Simulation summary

HISS gives a (010)-cut slab of Ga2PAs (about 14 Å thick ({11-20} on the underlying hexagonal axes), with Sb for the outermost As) a CBM depth below vacuum of 4.06 eV. rVV10 predicts that NiCO5 (space group P1) has a lowest optical-branch frequency at the BZ center (negative for an imaginary mode) of 87.08 cm⁻¹. HSE06 predicts that GdNiSb (space group F-43m) has a computed largest gap near EF of 0.363 eV, a computed HOMO-LUMO gap of 0.363 eV and a maximum spin magnetic moment on a single atom of 6.918 μ_B. HSE06 gives Fr2MoAgBr6 (space group Fm-3m) a computed largest gap near EF of 2.123 eV, a computed HOMO-LUMO gap of 2.123 eV and a maximum spin magnetic moment on a single atom of 2.575 μ_B.